formula  symmetry  case  functional  remark  distance between the Ru-Al neighbours that the load stretches most (at 17.5% shear strain) [Å]
RuAl  Pm-3m, #221  (123)[11-1] shear loading, all other σij = 0  DFT (r2SCAN)  run without spin, though a magnetic state lies lower at the highest stress  2.777